When a single Pd adatom at a close-packed step of Pt(100) is calculated with transition-state theory on PBEsol with r²SCAN+rVV10's prefactor (remark: the same calculation in r2SCAN+rVV10 missed its lab check on barriers), the step-down hop rate per path at 25 °C is 7.2e-07 s⁻¹, the step-down hop rate per path at 100 °C is 0.0040 s⁻¹, the step-down hop rate per path at 250 °C is 72 s⁻¹ and the step-down hop rate per path at 400 °C is 17000 s⁻¹.